- NaYGe2N4 (I-4): a calculation of effective masses (r2SCAN on LDA's structure, without spin-orbit coupling) m_h* along the lightest direction 0.49 m₀, largest principal effective mass of holes 2.45 m₀, hole density-of-states effective mass 1.55 m₀, vertical energy spacing from the valence band edge to the next band below 0.77 eV, closest approach in energy of the top valence band to the next lower band around the VBM 0.66 eV
- cubic Sc₃CdC (Pm-3m): DFT (r2SCAN) enthalpy of formation -0.57 eV per atom
- rhombohedral KPt₂Se₃ (R-3m): hybrid DFT (HSE06) theoretical direct gap E_g^dir 1.57 eV
- orthorhombic ZrIrSi (Pnma): r2SCAN, from the Fermi surface mean plasma frequency 2.90 eV
- hexagonal CsHgSb (P-6m2): optB86b-vdW calculated density 6.32 g/cm3, energy relative to competing phases -37 meV/atom, electronic DOS g(E_F) 0.05 per eV per atom
- NpS2 (Fm-3m): r2SCAN, fully quasi-harmonic mean linear thermal expansion coefficient at 300 K within the full quasi-harmonic approximation (r2SCAN) 11.2 ppm/°C
- tetragonal Sr₃Cu₂Sc₂O₅S₂ (I4/mmm): hybrid DFT (HSE06) theoretical bandgap energy 3.10 eV [measured: band gap = 3.14 eV (undoped)]
- AcNbO4 (I41/a): G0W0 with spin-orbit coupling theoretical bandgap energy 6.66 eV
- rhombohedral MgSiF₆ (R-3): DFT (r2SCAN) (remark: without LO-TO splitting) ω_max(Γ) 728 cm⁻¹
- NaLiSbBr4 (I-4m2): r2SCAN+rVV10 calculated density 4.02 g/cm3, energy relative to competing phases 143 meV/atom, energy of cohesion 2.76 eV per atom, electronic DOS g(E_F) 0.14 per eV per atom
- tetragonal RbCu₂Te₂ (I4/mmm): DFT-PBEsol calculated density 6.01 g/cm3, electronic DOS g(E_F) 0.34 per eV per atom
- orthorhombic BaYCuS₃ (Cmcm): hybrid DFT (HSE06) atomic volume 23.2 Å3/atom
- rhombohedral NaLiTa₂O₄ (R3m): r2SCAN, for one domain at 0 K absolute c-axis piezoelectric strain coefficient d_33 0.3 pC/N
- orthorhombic GeOsS (Pmn2₁): hybrid DFT (HSE06) theoretical direct gap E_g^dir 1.75 eV
- rhombohedral BiGaO₃ (R3c): hybrid DFT (HSE06) total magnetic moment per atom 0.00 μB/atom
- SrCaNi2P2 (P-6m2): DFT (r2SCAN) enthalpy of formation -0.99 eV per atom
- HfTa2Te2 (I4mm): r2SCAN+rVV10 maximum plasma frequency over all directions 3.26 eV, average in-plane plasma frequency 3.26 eV
- hexagonal TmHg₃ (P6₃/mmc): DFT-PBEsol PBEsol orientation-averaged coefficient of linear thermal expansion α at 300 K in the full quasiharmonic approximation 25.9 ppm/°C, absolute ratio of negative- to positive-Grüneisen mode contributions to thermal expansion at 300 K (PBEsol) 0.0 %, (∂T/∂P)_S at 300 K from PBEsol 9.8 K/GPa
- monoclinic LiWO₂N (Cc): r2SCAN+rVV10 theoretical bandgap energy 2.31 eV
- tetragonal CaBeSiO₄ (I-4): DD-r2SCANH excess of the smallest direct bandgap over the fundamental bandgap at the DD-r2SCANH level 0.18 eV
- trigonal Ag₂SeO₃ (P31m): r2SCAN+rVV10 largest principal effective mass of holes 28.98 m₀, hole density-of-states effective mass 7.20 m₀, vertical energy spacing from the valence band edge to the next band below 0.00 eV, closest approach in energy of the top valence band to the next lower band around the VBM 0.00 eV
- rhombohedral ZnHf₂N₃ (R3m): DFT-PBEsol calculated density 10.94 g/cm3, electronic DOS g(E_F) 0.19 per eV per atom
- rhombohedral CsPd₂Se₃ (R-3m): hybrid DFT (HSE06) theoretical bandgap energy 1.32 eV
- hexagonal ScCuGe (P-62m): PBEsol, quasi-harmonic to first order α_L (directional mean, 300 K, PBEsol) 12.4 ppm/°C, average α_L (PBEsol, 300–1000 K) 13.0 ppm/°C, PBEsol Grüneisen parameter γ at 300 K 1.72, isochoric thermal pressure coefficient at 300 K calculated with the PBEsol functional 4.25 MPa/K